Q: What does HSE06 give for Be2Zn3CdSe2S2Te2 (space group P1)?
A: The calculated band gap E_g is 2.31 eV.

Q: What does r²SCAN give for ScCuSe2 (space group P-42_1m) (remark: doubtful)?
A: The low-frequency dielectric constant is 22.2.

Task: estimate the HSE06 result for SrNiAuZn (space group R3m) (on the lattice of SrNiCuZn).
Answer: calculated band gap E_g 0.00 eV

Task: estimate the PBEsol result for SrTiBr6 (space group R-3m).
Answer: average volume per atom 41.0 Å^3/atom

Task: estimate the N12 result for Na2TlInBr4 (space group P2/m) (remark: without LO-TO splitting).
Answer: highest Γ-point phonon frequency 157 cm⁻¹

Q: What does PBE0 give for K4Se3S (space group P3m1)?
A: The lowest zone-center optical phonon frequency (negative if imaginary) is 41.50 cm⁻¹.

Task: estimate the r2SCANh result for In2SnTeO8 (space group Cmmm) (at 4 GPa).
Answer: calculated band gap E_g 2.57 eV

Q: What does LAK give for Ba2ScSnO6 (space group Fm-3m)?
A: The average volume per atom is 14.8 Å^3/atom.